Simulation summary

InGaZnO4 in the amorphous phase, O atom (bonded to 2 In and 2 Zn; 3.79 Å from the defect) at interstitial H (charge -1; as H on metal; nearest metals Zn at 1.7 Å, In at 1.8 Å, Zn at 2.8 Å, In at 2.8 Å and Ga at 2.9 Å) by r2SCAN (remark: such values missed their lab check; a learned potential made the glass; usually not the lowest form at this charge) → ¹⁷O quadrupole coupling C_Q (eQV_zz/h) 3.72 MHz, quadrupole asymmetry parameter η 0.20